{"formula": "compacted SiO2 glass", "case": "one H2O molecule", "xc": "transition-state theory on PBE0-D3(BJ) on r²SCAN+rVV10 geometries", "remark": "not checked against measurements; the glass is a bond-switching model; uncertain by an order of magnitude or more; a real film may be far more permeable; in some cells a lower path may be missing", "common logarithm of the infinite-dilution permeability in mol m⁻¹ s⁻¹ Pa⁻¹ at T = 200 °C (median of 5 supercells)": -25.0, "common logarithm of the infinite-dilution permeability in mol m⁻¹ s⁻¹ Pa⁻¹ at T = 400 °C (median of 5 supercells)": -22.2, "common logarithm of the infinite-dilution permeability in mol m⁻¹ s⁻¹ Pa⁻¹ at T = 900 °C (median of 5 supercells)": -19.1}